crystal, symmetry, functional, result
C12H12CoN4O4, C2/c, r2SCAN+rVV10, n-type DOS effective mass 21 m₀; conduction band effective density of states N_c at 300 K 2.4e+21 cm⁻³; energy separation to the next conduction band of the same spin 0.00 eV; valence-band density-of-states effective mass 13 m₀; effective density of states in the valence band at 300 K 1.2e+21 cm⁻³; E(VB) − E(VB−1) in the spin channel of the valence-band maximum 0.00 eV
monoclinic La4 N2 Te3, "C2/m, monoclinic", r2SCAN+rVV10, n-type DOS effective mass 0.64 m₀; conduction band effective density of states N_c at 300 K 1.3e+19 cm⁻³; gap to the next-higher conduction band 1.22 eV; valence-band hole effective mass 0.99 m₀; valence-band density-of-states effective mass 2.7 m₀; effective density of states in the valence band at 300 K 1.1e+20 cm⁻³
monoclinic F5 H1 Ru1, "C2/c, monoclinic", r2SCAN+rVV10, n-type DOS effective mass 22 m₀; conduction band effective density of states N_c at 300 K 2.6e+21 cm⁻³; energy separation to the next conduction band of the same spin 0.00 eV; valence-band hole effective mass 7.1 m₀; valence-band density-of-states effective mass 16 m₀; effective density of states in the valence band at 300 K 1.5e+21 cm⁻³
RbNa6BiO6, R-3m, DFT-r2SCAN, n-type DOS effective mass 0.38 m₀; conduction band effective density of states N_c at 300 K 5.9e+18 cm⁻³; gap to the next-higher conduction band 3.18 eV; valence-band hole effective mass 8.3 m₀; valence-band density-of-states effective mass 7.1 m₀; effective density of states in the valence band at 300 K 4.7e+20 cm⁻³
Mn2Sb2O7, Fd-3m, r2SCAN+U, n-type DOS effective mass 0.31 m₀; conduction band effective density of states N_c at 300 K 4.4e+18 cm⁻³; energy separation to the next conduction band of the same spin 1.79 eV; valence-band hole effective mass 14 m₀; valence-band density-of-states effective mass 7.1 m₀; effective density of states in the valence band at 300 K 4.7e+20 cm⁻³
Tl2UI2Br4, C2/m, r2SCAN+U, n-type DOS effective mass 15 m₀; conduction band effective density of states N_c at 300 K 1.4e+21 cm⁻³; energy separation to the next conduction band of the same spin 0.27 eV; energy of the opposite-spin conduction band minimum above the CBM 1.00 eV; valence-band hole effective mass 4.0 m₀; valence-band density-of-states effective mass 4.1 m₀
tetragonal Cl4 Co1 Hg1, "P-42c, tetragonal", r2SCAN+U+rVV10, n-type DOS effective mass 0.26 m₀; conduction band effective density of states N_c at 300 K 3.3e+18 cm⁻³; energy separation to the next conduction band of the same spin 1.01 eV; energy of the opposite-spin conduction band minimum above the CBM 0.11 eV; valence-band hole effective mass 2.3 m₀; valence-band density-of-states effective mass 2.4 m₀
rhombohedral I1 O1 Pa1 Te1, "R3m, rhombohedral", r2SCAN+rVV10, n-type DOS effective mass 7.9 m₀; conduction band effective density of states N_c at 300 K 5.5e+20 cm⁻³; gap to the next-higher conduction band 0.42 eV; valence-band hole effective mass 1.0 m₀; valence-band density-of-states effective mass 2.0 m₀; effective density of states in the valence band at 300 K 7.2e+19 cm⁻³